Calculated properties

TiVO4 (space group #26) by DFT (PBE) => DOS near E_F (about ±0.4 eV) 0.204 states/eV per atom, spin polarization near the Fermi level 77.40 %, maximum local spin moment 1.120 Bohr magnetons
Li4Fe3NiO8 (space group #166), biaxially strained by -3.6% in the (0001) plane by revTPSS => DOS near E_F (about ±0.4 eV) 0.390 states/eV per atom, spin polarization near the Fermi level -43.93 %, maximum local spin moment 1.246 Bohr magnetons
FePtAuNi (space group #47), external pressure of 2 GPa by DFT (PBE) => DOS near E_F (about ±0.4 eV) 0.977 states/eV per atom, maximum local spin moment 3.183 Bohr magnetons
MnP-type VS by revPBE => DOS near E_F (about ±0.4 eV) 0.882 states/eV per atom
Bi3Fe3S8 (space group #166) by DFT (PBE) => DOS near E_F (about ±0.4 eV) 0.702 states/eV per atom, spin polarization near the Fermi level -56.79 %, maximum local spin moment 3.536 Bohr magnetons
Ga4B2N3P3 (space group #156), external pressure of 1.5 GPa by r2SCAN+rVV10 => DOS near E_F (about ±0.4 eV) 0.143 states/eV per atom
Si6C5Ge (space group #8), shear strain of +4.5% between the [100] and [010] directions by DFT (PBE) => DOS near E_F (about ±0.4 eV) 0.086 states/eV per atom, strain energy 7.362 meV per atom, shear stress component 4.328 GPa
CoNi3Si8 (space group Pmmm), +3.6% uniaxial strain along [001] by DFT (PBEsol) (remark: doubtful: the k-mesh, or the interpolation on it, may be too coarse) => DOS near E_F (about ±0.4 eV) 0.208 states/eV per atom
BaMo6S8 (space group #148) by DFT (PBEsol) => DOS near E_F (about ±0.4 eV) 0.550 states/eV per atom
InVTe4 (space group #11), treated as non-magnetic by LDA (VWN) => DOS near E_F (about ±0.4 eV) 0.768 states/eV per atom
TaNb2WC2 (space group #156), -3% equibiaxial strain in (0001), other strain components zero by vdW-DF => DOS near E_F (about ±0.4 eV) 0.387 states/eV per atom
Ti2VCN2 (space group #12), -1.5% equibiaxial strain in (100), other strain components zero by DFT (PBEsol) => DOS near E_F (about ±0.4 eV) 0.420 states/eV per atom, average in-plane stress (tensile positive) -11.43 GPa
Co2Ni3Si10 (space group #166), +1.6% equibiaxial strain in (0001), other strain components zero by DFT (PBEsol) => DOS near E_F (about ±0.4 eV) 0.239 states/eV per atom, strain energy 7.898 meV per atom, average in-plane stress (tensile positive) 5.946 GPa
Mg2HgIn2Pb (space group #6), -3% equibiaxial strain in (010), other strain components zero by DFT (PBEsol) => DOS near E_F (about ±0.4 eV) 0.389 states/eV per atom, average in-plane stress (tensile positive) -3.648 GPa
In (space group #166) by LDA (VWN) => DOS near E_F (about ±0.4 eV) 0.458 states/eV per atom
WIr3O8 (space group #148), biaxially strained by +2.4% in the (0001) plane by WC => DOS near E_F (about ±0.4 eV) 0.254 states/eV per atom
NiNbO4 (space group #13) by AM05 => DOS near E_F (about ±0.4 eV) 0.315 states/eV per atom, spin polarization near the Fermi level 44.83 %, maximum local spin moment 0.715 Bohr magnetons
ordered NiGe0.25Si0.75 (space group #4), biaxially strained by -3% in the (001) plane by SCAN => DOS near E_F (about ±0.4 eV) 0.251 states/eV per atom
Fe3C2Ge (space group #194) by DFT (PBEsol) => DOS near E_F (about ±0.4 eV) 0.765 states/eV per atom, spin polarization near the Fermi level -34.96 %, maximum local spin moment 1.319 Bohr magnetons
cubic PtBi2 by rSCAN => DOS near E_F (about ±0.4 eV) 0.361 states/eV per atom
Al9PtNi2 (space group #123) by DFT (PBE) => DOS near E_F (about ±0.4 eV) 0.439 states/eV per atom
WMo2N3 (space group #36) by WC => DOS near E_F (about ±0.4 eV) 0.469 states/eV per atom
spinel-type Fe2AlO4 by DFT-LDA => DOS near E_F (about ±0.4 eV) 0.391 states/eV per atom, spin polarization near the Fermi level -82.81 %, maximum local spin moment 3.927 Bohr magnetons
Nb3TiO8 (space group #65), -4.5% [010] uniaxial strain by DFT-LDA => DOS near E_F (about ±0.4 eV) 0.618 states/eV per atom